Task: estimate the transition-state theory on optB88-vdW//r2SCAN+rVV10 (no better than guessing on published processes) result for the initial uptake of HfCl4 after the inhibitor acetylacetone (enol) (100 Pa; a layer with a one-molecule gap in each cell wherever it stays) on bare tungsten(110) versus amorphous SiO$_2$, OH coverage 4.1 nm⁻² (gas-phase precursor at a pressure of 10 Pa) (remark: r2SCAN+rVV10 missed its lab check on sticking probabilities; first steps on ideal surfaces, not a film's selectivity; one patch of a glass that a learned potential made; the slab has a lower form; this approach missed its lab check on selectivity; uptake on W(110) may be too high).
Answer: log10 of the ratio of the uptake rate on W(110) to that on SiO$_2$ at 150 °C 0.0, log10 of the ratio of the uptake rate on W(110) to that on SiO$_2$ at 250 °C 0.0 and log10 of the ratio of the uptake rate on W(110) to that on SiO$_2$ at 350 °C 0.1